Calculated properties

Q: What does PBEsol on HSE06 geometries give for substitutional nickel on the hafnium site in baddeleyite-type HfO₂ (charge 0, spin 1, about C1 symmetry, nucleus: O with 1 Ni at 2.18 Å and 2 Hf at 2.21 to 2.25 Å, 2.18 Å from the atom with the most spin) (remark: the ground state is unsure; not a gapped ground state in this method)?
A: The ¹⁷O isotropic hyperfine coupling constant is -36.5 MHz, the b(¹⁷O) in A∥ = a + 2b is -38.3 MHz, the oxygen-17 quadrupole coupling constant (QCC) is -7.94 MHz and the local spin population from Voronoi analysis is 0.718 electrons.

Task: estimate the PBEsol on HSE06 geometries result for a defect pair of substitutional phosphorus on the silicon site and substitutional carbon on the silicon site in α-quartz SiO₂ (P3₂21) (charge 0, spin 1/2, about C1 symmetry, nucleus: O with 1 C at 1.35 Å and 1 Si at 1.61 Å, 1.35 Å from the atom with the most spin) (remark: this charge is never the stable one).
Answer: ¹⁷O isotropic hyperfine coupling constant -50.8 MHz, b(¹⁷O) in A∥ = a + 2b -14.7 MHz, oxygen-17 quadrupole coupling constant (QCC) -9.62 MHz and local spin population from Voronoi analysis 0.093 electrons

Q: What does r2SCAN on HSE06 geometries give for interstitial N in alpha-Al2O3 (R-3c) (charge +2, spin 1/2, about C1 symmetry, nucleus: O with 4 Al at 1.87 to 2.00 Å, 2.32 Å from the atom with the most spin) (remark: a lower, rearranged state exists; in a test radical the isotropic part was over 25% off the all-electron value)?
A: The ¹⁷O isotropic hyperfine coupling constant is -15.8 MHz and the b(¹⁷O) in A∥ = a + 2b is -10.2 MHz.